Calculated properties

Compound, System, Method, Remark, (+/-) charge transition level below the CBM [eV]
"F-doped amorphous In-Ga-O (one F_O, In:Ga = 3:1)", "at an O site with original In–O bond lengths of 2.06, 2.07 and 2.10 Å", HISS, a learned potential made the glass; not checked against measurements; one site in one model, -0.81